hybrid DFT (HSE06) predicts that a neutral native cesium interstitial in Cs2AsTe3 (P21/c, #14) (24-atom supercell) has a theoretical max. energy gap near EF of 1.074 eV and a theoretical energy separation between the highest filled and lowest empty states of 0.000 eV.